Crystal, Symmetry, System, Method, Remark, Result
trigonal TaCrN, P31m, -, r2SCAN meta-GGA, -, heat of formation -0.54 eV/atom
cubic Cs2InCrI6, Fm-3m, "(110) slab, 8.3 Å thick film", HSE06 hybrid DFT, not the ground state, E_surf 0.09 J/m^2
orthorhombic La2CN3Cl, Cmmm, "neutral vacancy on the La sublattice (V_La) (6-fold site), calculated in a cell of 28 atoms", DFT (PBEsol), -, M_tot per cell 1 Bohr magnetons; maximum spin magnetic moment on a single atom 0.162 Bohr magnetons
orthorhombic Hf2CrN3, Immm, -, MACE-MPA-0 (machine-learned potential), -, bulk modulus B0 217 GPa
monoclinic La4SbN2, P21/m, "neutral vacancy on the Sb sublattice (V_Sb), pure-element reservoirs, 28-atom supercell", r2SCAN meta-GGA, -, E_form 3.71 eV
tetragonal Sn8GeSi7, P-4, "Ga substituting for Sn (Ga_Sn) (site 2 of 4), 1/16 substitution", r²SCAN+rVV10, -, energy of substitution 0.02 eV
YTe2, P4/nmm, "(100) surface, 19.7 Å film", r2SCAN meta-GGA, -, average nearest-neighbor distance ⟨dNN⟩ 3.114 Å; slab thickness between the outermost nuclei 18.98 Å; min. internuclear distance 3.016 Å
Mo6PtAg, Pm-3, -, r2SCAN meta-GGA, -, a 5.004 Å
tetragonal HfNbTi3C5, I4mm, "(110) slab, 8.8 Å thick film", mBEEF, -, "near-Fermi-level density of states (DOS, window half-width ≈ 0.2 eV) 0.210 states/eV per atom"
Ru2Cu3Pt5Al4, Amm2, -, rMS-RPBEl, doubtful: it includes the strain energy of another functional's geometry, heat of formation -0.30 eV/atom
Hf3TaS2Te5Se, Pm, -, DFT-LDA, doubtful: it includes the strain energy of another functional's geometry, formation energy referenced to the P2/m phases of Hf3TaS2Se6 and Hf3TaS2Te6 7.168 meV/atom
MgTi5Ni6, C2/m, "Nb substituting for Ti (site 2 of 3), 1 in 10", DFT (PBEsol), -, energy of substitution 0.49 eV